First-principles data

We ran r2SCAN on Co occupying Al sites at the coincidence-lattice interface of RuAl(110) against Ta-terminated TaN(0001) (WC structure) (1 solute per 1.51 nm², 6:10 surface unit cell match, twist angle 24.7°, TaN strain 1.6% and -0.5%) (remark: not checked against measurements; an idealized interface, with no sites tried inside the TaN; its electronic state is unsure; the host has moments that may be an artifact; the conductor would break within itself first) and found that its segregation energy at the TaN fracture surface relative to substitutional solute in bulk RuAl (negative if favourable) is 1.33 eV.